With DD-RSH-CAM, we obtain for Mo at the Ge position in alpha-GeSe (Pnma, No. 62) (remark: this charge state isn't settled) a shortest Mo–Se bond length, q = +1 of 2.55 angstrom, a distance of the Mo atom from the lattice site, charge +1 of 0.81 angstrom, a shortest Mo–Se bond length, q = 0 of 2.57 angstrom, a distance of the Mo atom from the lattice site, charge 0 of 0.92 angstrom, a shortest Mo–Ge bond length, q = -1 of 2.53 angstrom and a distance of the Mo atom from the lattice site, charge -1 of 0.95 angstrom. Calculations on a Mo interstitial defect in hexagonal CdSe with DD-RSH-CAM yield a shortest Mo–Se bond length, q = +3 of 2.71 angstrom, a shortest Mo–Se bond length, q = +2 of 2.74 angstrom and a shortest Mo–Se bond length, q = +1 of 2.84 angstrom. Calculations on a Mo interstitial defect in γ-InSe with HSE (remark: this charge state isn't settled) yield a shortest Mo–Se bond length, q = +3 of 2.68 angstrom, a shortest Mo–Se bond length, q = +2 of 2.69 angstrom, a shortest Mo–Se bond length, q = +1 of 2.74 angstrom and a shortest Mo–In bond length, q = -1 of 2.70 angstrom. Calculations on interstitial Mo in GeAsSe (Pnna) with DD-RSH-CAM (remark: this charge state isn't settled) yield a shortest Mo–Se bond length, q = +3 of 2.57 angstrom, a shortest Mo–Ge bond length, q = +2 of 2.59 angstrom, a shortest Mo–Ge bond length, q = +1 of 2.45 angstrom, a shortest Mo–Ge bond length, q = 0 of 2.47 angstrom, a shortest Mo–Ge bond length, q = -1 of 2.44 angstrom and a shortest Mo–Ge bond length, q = -2 of 2.49 angstrom.